Computed values

* α-cristobalite SiO<sub>2</sub>(101) surface with 4.9 single silanol groups per nm², C atom (in C6H19N3Sb; bonded to 3 H and N; C-N 1.48 Å; one of 2 alike) of reacted Sb(NMe2)3 (turned into C6H19N3Sb (with H from the slab, on O)), adsorbed at an areal density of 0.61/nm²: r2SCAN on r2SCAN+rVV10 geometries (remark: other products may be lower) Bader charge on C in the ground state 0.32 e
* clean NiSi(010) surface (indexed in Pnma with b as the shortest axis), C atom (in C4F5; bonded to 2 F and C) of reacted hexafluorobutadiene (split into C4F5 (on Ni and Si) and F (on Si)), adsorbed at an areal density of 0.89/nm²: r2SCAN on r2SCAN+rVV10 geometries (remark: the thin slab distorts; the surface is metastable, as it has a lower form; other products may be lower) Bader charge on C in the ground state 0.98 e, final-state Bader charge of C, including the core-hole charge 0.20 e, core-hole-induced increase in the adsorbate's Bader electron count (overestimates CT) 0.70
* corundum (Al<sub>2</sub>O<sub>3</sub>), C<sub>Al</sub>-Mg<sub>Al</sub> complex, charge 0, atom: C with 3 O at 1.28 to 1.32 Å, part of the defect: DFT (r2SCAN) ground-state Bader charge of C 2.32 e
* Ru(0001) (clean surface), C atom (bonded to 3 H and N; one of 6 alike) of intact adsorbed SiH(NMe2)3, adsorbed at an areal density of 0.99/nm²: r2SCAN on r2SCAN+rVV10 geometries (remark: at best metastable, as a reacted form is lower) Bader charge on C in the ground state 0.23 e, final-state Bader charge of C, including the core-hole charge -0.82 e, core-hole-induced increase in the adsorbate's Bader electron count (overestimates CT) 0.56, range of initial-state C 1s core-level shifts among like atoms (max − min) 0.17 eV
* Rh (Fm-3m), interstitial C, 108-site supercell: DFT (r2SCAN) q<sub>Bader</sub>(C) -0.56 e, closest C-Rh contact 2.00 Å, C coordination number (CN) 6, V<sub>rel</sub> 8.2 Å^3, average principal value of the force-dipole tensor 14.5 eV
* pristine (-111) facet of m-HfO<sub>2</sub>, C atom (in CHO2; bonded to H and 2 O) of reacted HCOOH (split into CHO2 (on Hf) and H (on O)), adsorbed at an areal density of 0.76/nm²: r2SCAN on r2SCAN+rVV10 geometries (remark: other products may be lower; less sure, as electrons probably drifted into a level that the hole pulls down) final-state Bader charge of C, including the core-hole charge 0.51 e, core-hole-induced increase in the adsorbate's Bader electron count (overestimates CT) 0.34
* O-terminated TiN(111) (1 ML of O on the sites of the next N layer, with H on one third of the O atoms), C atom (bonded to 3 H and O; one of 4 alike) of intact adsorbed Hf(OMe)4, adsorbed at an areal density of 1.08/nm²: r2SCAN on r2SCAN+rVV10 geometries (remark: an idealized termination) Bader charge on C in the ground state 0.52 e, range of initial-state C 1s core-level shifts among like atoms (max − min) 0.22 eV
* pristine (-111) facet of m-ZrO<sub>2</sub>, C atom (bonded to 3 H and N; one of 5 alike) of intact adsorbed HfCp(NMe2)3, adsorbed at an areal density of 0.75/nm²: r2SCAN on r2SCAN+rVV10 geometries Bader charge on C in the ground state 0.32 e, final-state Bader charge of C, including the core-hole charge -0.78 e, core-hole-induced increase in the adsorbate's Bader electron count (overestimates CT) 0.16, range of initial-state C 1s core-level shifts among like atoms (max − min) 0.54 eV
* p(2×2) asymmetric-dimer reconstruction of clean Si(100), C atom (bonded to O and Cr, and to Si of the surface) of intact adsorbed Cr(CO)6, adsorbed at an areal density of 0.85/nm²: r2SCAN on r2SCAN+rVV10 geometries Bader charge on C in the ground state -0.05 e
* cubic RuAl (Pm-3m), C<sub>i</sub>, lowest-energy site, C coordinated by 2 Al and 4 Ru: DFT (r2SCAN) q<sub>Bader</sub>(C) -1.53 e, C Bader volume 9.5 Å^3
* bare Co(0001), C atom (in C2H5S; bonded to 2 H, C and S) of the adsorbed product of the step EtSH → SEt* + H* (EtSH dissociates at a bond to H), coverage 1.19 per nm²: r2SCAN on r2SCAN+rVV10 geometries (remark: the product may have lower forms) Bader charge on C in the ground state -0.02 e, final-state Bader charge of C, including the core-hole charge -1.03 e, core-hole-induced increase in the adsorbate's Bader electron count (overestimates CT) 0.69
* W(110) (clean surface), C atom (bonded to 2 H and 2 C; one of 2 alike) of intact adsorbed 3-hexyne, adsorbed at an areal density of 0.88/nm²: r2SCAN on r2SCAN+rVV10 geometries Bader charge on C in the ground state -0.01 e, final-state Bader charge of C, including the core-hole charge -1.06 e, core-hole-induced increase in the adsorbate's Bader electron count (overestimates CT) 0.61
* Mo(110) with one threefold-site O atom per two top-layer Mo atoms (2×1 periodicity), C atom (bonded to 2 H and 2 C; one of 2 alike) of intact adsorbed butanal, adsorbed at an areal density of 0.89/nm²: r2SCAN on r2SCAN+rVV10 geometries Bader charge on C in the ground state 0.06 e, final-state Bader charge of C, including the core-hole charge -1.09 e, core-hole-induced increase in the adsorbate's Bader electron count (overestimates CT) 0.37, range of initial-state C 1s core-level shifts among like atoms (max − min) 0.08 eV
* amorphous InGaZnO4 with 6.9 OH per nm², C atom (bonded to H and 2 O) of intact adsorbed HCOOH, coverage 0.86 per nm²: r2SCAN on r2SCAN+rVV10 geometries (remark: one small patch, and a learned potential made the glass; the surface is metastable, as it has a lower form) Bader charge on C in the ground state 1.68 e
* bare (110) face of NiAl, C atom (in C5O5W; bonded to O and W, and to Ni of the surface) of reacted W(CO)6 (split into C5O5W (on Al and Ni) and CO (on Ni)), adsorbed at an areal density of 1.08/nm²: r2SCAN on r2SCAN+rVV10 geometries (remark: other products may be lower) Bader charge on C in the ground state 0.42 e, final-state Bader charge of C, including the core-hole charge -0.28 e, core-hole-induced increase in the adsorbate's Bader electron count (overestimates CT) 1.08
* 4H-SiC (P6<sub>3</sub>mc), Si<sub>i</sub>, 4H structure, charge state 0, at the silicon site coordinated by 4 carbon atoms at 1.89 to 1.90 Å: DFT (r2SCAN) C Bader charge (mean of 2 atoms, 3.5 Å from defect centre) -2.69 e, Bader charge of one C atom 3.7 Å from the defect center -2.71 e
* gaseous trimethoxo(pentamethylcyclopentadienyl)titanium (Ti(C5Me5)(OMe)3), C atom (bonded to 3 H and C; one of 5 alike), molecule in vacuo: r2SCAN on r2SCAN+rVV10 geometries Bader charge on C in the ground state 0.01 e, final-state Bader charge of C, including the core-hole charge -1.12 e, range of initial-state C 1s core-level shifts among like atoms (max − min) 0.37 eV